DFT results

Formula & System & Method & IAO charge on the central Ge atom [e] & IAO atomic charge on the departing Ge atom [e] & Wiberg bond order (WBO) of the new germanium–oxygen bond \\
\hline
intermediate in the aqueous cleavage of the Ge-Ge bond of GeH2(GeH3)-GeH3 (a cluster model of germanium) by water & 2 further explicit waters, in pure water, direct path with no adduct; at this point: with the bond broken and a new group on the center & ωB97M-V/SMD//B3LYP-D4 & 0.69 & -0.37 & 0.67 \\